First-principles data

crystal, symmetry, case, functional, remark, result, experiment
tetragonal AlInP2, "P-4m2, #115", "+1% uniaxial strain along [110], other dimensions held", PET-OMAD-S+D3(BJ) (machine-learned potential), without LO-TO splitting, top zone-centre optical mode 420 1/cm, -
rhombohedral Mn3NiLi2O8, "R-3m, #166", +1% biaxial strain in the (0001) plane, HSE, not the ground state; doubtful: it includes the strain energy of another functional's geometry, strain-induced change in total energy 6.489 meV per atom, -
GeSi2, P-3m1, -, Tersoff (force field), without LO-TO splitting, top zone-centre optical mode 519 1/cm, -
orthorhombic TiZrSi2, "Pmmm, #47", at 8 GPa, GGA-PBEsol, -, DOS near E_F (about ±0.2 eV) 0.489 states/eV per atom; mean carrier speed at the Fermi energy 5.100 10⁵ m/s, -
Sr2YInTe5, Cmc21, -, GGA-PBE, -, average volume per atom 34.9 Å^3/atom, -
cubic caesium auride (CsAu), "Pm-3m, #221", -0.75% uniaxial strain along [111], GGA-PBE, -, effective mass of electrons 0.27 mₑ, -
InAl4P5, R3m, -, SCAN, -, directionally averaged hole effective mass (harmonic mean) 0.386 mₑ, -
rhombohedral GaInSe2, "R3m, #160", -, SevenNet-l3i5+D3(BJ) (machine-learned potential), -, shear modulus (VRH average) 12.36 GPa; Hill-averaged Young's modulus 32.44 GPa; single-crystal elastic constant C11 67.82 GPa; single-crystal elastic constant C12 33.74 GPa; single-crystal elastic constant C13 10.30 GPa; single-crystal elastic constant C33 37.01 GPa, -
rhombohedral Mn2PCl, "R-3m, #166", at 4.5 GPa, PBE+U, -, net spin moment 0.00 μB/atom, -
graphite (carbon), "P6_3/mmc, #194", "+1% biaxial strain in the (0001) plane, other dimensions held", optB88-vdW, without LO-TO splitting, top zone-centre optical mode 1518 1/cm, "unstrained C (graphite, P63/mmc): highest zone-centre phonon = 1588 cm⁻¹ (E1u infrared-active mode, infrared spectroscopy)"
monoclinic TaWTiC3, "C2/m, #12", -, PET-OMat-S (machine-learned potential), -, average volume per atom 10.6 Å^3/atom, -
cubic In3AlP4, "P-43m, #215", -, r²SCAN, -, directionally averaged hole effective mass (harmonic mean) 0.248 mₑ, -
orthorhombic CrNb2Si6, "C222, #21", -, PET-OMat-S (machine-learned potential), -, average volume per atom 13.9 Å^3/atom, -
Ba2CeSnO6, P4/mmm, -, MACE-MPA-0 (machine-learned potential), -, single-crystal elastic constant C44 54.24 GPa, -
orthorhombic HgSrPBr, "Pmm2, #25", "+2% uniaxial strain along [010], other dimensions held", PBE+D3(BJ), -, calculated direct band gap 0.871 eV, -
orthorhombic GeSiO4, "Cmmm, #65", +4.5% shear strain between [001] and [010], GGA-PBE, -, mean nearest-neighbor separation 1.808 angstrom; minimum distance from O to its nearest neighbors 1.778 angstrom; first-shell O bond distance (max.) 1.955 angstrom, -